First-principles data

SnNb$_{5}$ (Cmmm, no. 65) was studied in DFT (r2SCAN), where its formation energy from the elements equals -0.1 eV/atom.